Within r2SCAN+rVV10, HCl3 [P-1, #2] is found to have a distance to the convex hull of 7 meV atom⁻¹, an atomization energy per atom of 1.98 eV per atom and a theoretical density of 2.01 g/cm^3.
Ni2ScAsO6 [R3] was studied in r2SCAN+U, where its Bader volume averaged over Ni sites equals 8.9 Å³, its Bader volume averaged over Sc sites equals 8.3 Å³, its Bader volume averaged over As sites equals 6.0 Å³ and its Bader volume averaged over O sites equals 11.5 Å³.
C13H14Cl2CoN2 [P21/m] was studied in r2SCAN+rVV10, where its N-site Vzz equals -5.80 ×10²¹ V/m², its ηQ(N) equals 0.06, its N quadrupolar coupling magnitude equals 2.87 MHz, its maximum nitrogen nuclear quadrupole resonance (NQR) frequency equals 2.19 MHz, its Co-site Vzz equals -6.29 ×10²¹ V/m² and its ηQ(Co) equals 0.69.
Within r2SCAN shifted to the HSE06 gap, SrY2Si2S8 [Cc] is found to have a RI at 589 nm (along b) of 2.35, an index of refraction at 589 nm along a principal axis tilted 19° from a of 2.36 and a n at 589 nm along the indicatrix axis 12° from the crystallographic c axis of 2.40.
Al5Sr5Ge [P-6m2, #187] was studied in DFT (r2SCAN), where its imaginary part of the dielectric constant due to interband transitions at 3 eV equals 12 and its imaginary part of the dielectric constant due to interband transitions at 5 eV equals 4.9.
Within DFT (r2SCAN), InCuNiY [F-43m, #216] is found to have an optical dielectric constant (real part, 633 nm) of -8.4 and an imaginary part of the relative permittivity at 633 nm of 12.
Within DFT (r2SCAN), InNa4SbO6 [C2, #5] is found to have a volume per atom of 12.1 Å^3/atom.
Na2CoSe2O8 [P-1, #2] was studied in r2SCAN+U, where its distance to the convex hull equals 25 meV atom⁻¹ and its theoretical density equals 3.64 g/cm^3.
Within r2SCAN+rVV10, Pu2RbSbS8 [Cm, #8] is found to have a Sb quadrupolar coupling magnitude of 281 MHz and a maximum antimony nuclear quadrupole resonance (NQR) frequency of 79.0 MHz.
Within DFT (r2SCAN), Sn3GaNi4Ca2 [P-4m2, #115] is found to have a maximum ρλ over the transport axes of 21.2 ×10⁻¹⁶ Ω m².
Within r2SCAN+U, Sr2CoSe3O9 [P-1, #2] is found to have a Co 3d PDOS per atom integrated over occupied states of 7.2, an occupied Co 3d band center relative to the valence band maximum of -2.38 eV, a Se 4p PDOS per atom integrated over occupied states of 2.1, an occupied Se 4p band center relative to the valence band maximum of -5.17 eV, an O 2p PDOS per atom integrated over occupied states of 5.0 and an occupied O 2p band center relative to the valence band maximum of -2.97 eV.
Within DFT (r2SCAN), pyrochlore Ru2Pr2O7 is found to have a bulk modulus of 197 GPa.
Within hybrid DFT (HSE06), VCo2S3 [P21/m, #11] is found to have a calculated energy gap of 0.89 eV.
Within DFT (r2SCAN), Pb4AuCa5 [P4/mmm, #123] is found to have a density of states at the Fermi energy of 0.37 per eV per atom.
La2Sb [I4/mmm, #139] was studied in r2SCAN+rVV10, where its imaginary part of the dielectric constant due to interband transitions at 0.5 eV equals 41, its imaginary part of the dielectric constant due to interband transitions at 0.75 eV equals 25, its imaginary part of the dielectric constant due to interband transitions at 1 eV equals 22, its imaginary part of the dielectric constant due to interband transitions at 1.25 eV equals 20, its imaginary part of the dielectric constant due to interband transitions at 1.5 eV equals 15 and its imaginary part of the dielectric constant due to interband transitions at 2 eV equals 12.
Within DFT (r2SCAN), PdZrLi [P4/nmm, #129] is found to have a volume per atom of 17.5 Å^3/atom.
PuLiKSe3 [Cmcm, #63] was studied in r2SCAN+rVV10, where its calculated Eg^dir equals 0.54 eV and its calculated fundamental gap including spin–orbit effects equals 0.58 eV.
Within DFT (r2SCAN), MnVTa [Imma, #74] is found to have a magnitude of the Mn spin magnetic moment with spin-orbit coupling of 1.90 μB.
Within r2SCAN+U, Pt2NiMgO6 [Cmmm, #65] is found to have a shear modulus μ of 80.5 GPa, a Young's modulus (Y) of 215 GPa, a Poisson coefficient of 0.34, a theoretical density of 8.93 g/cm^3, an inverse volume compressibility of 217 GPa and a universal anisotropic index of 1.3.
Within DFT (r2SCAN), InRhCu2 [P4/mmm, #123] is found to have a bulk modulus of 159 GPa.
Within DFT (r2SCAN), Ru4PrSb12 [Im-3, #204] is found to have a reflectivity for light of wavelength 450 nm of 54 %, a reflectivity for light of wavelength 550 nm of 50 %, a reflectivity for light of wavelength 633 nm of 49 % and a reflectivity for light of wavelength 650 nm of 49 %.
InYSe3 [R3m, #160] was studied in r2SCAN+rVV10, where its Bader volume averaged over Y sites equals 15.2 Å³, its Bader volume averaged over In sites equals 21.1 Å³ and its Bader volume averaged over Se sites equals 36.1 Å³.
Sc3AgCs2F12 [R-3m, #166] was studied in DFT (r2SCAN), where its ΔE(VB1–VB2) equals 0.00 eV.
Within r2SCAN+U, CaMoP2O8 [C2/m, #12] is found to have a mean atomic spin moment of molybdenum including its induced spin density of 2 μB.